compound; system; method; remark; isotropic hf interaction constant a of ⁶⁹Ga [MHz]; Ga-69 dipolar hyperfine constant A_dip (A∥ = A_iso + 2A_dip) [MHz]
GaN; Al on the Ga site paired with Li on the Ga site, charge -1, spin 1/2, about C1 symmetry, nucleus: Ga with 4 N at 1.93 to 1.96 Å, 1.94 Å from the atom with the most spin, the higher in isotropic coupling's size of 2 such; r2SCAN on HSE06 geometries; "the isotropic part lacks core polarization; in a test radical the isotropic part was over 25% off the all-electron value"; -92.3; 0.90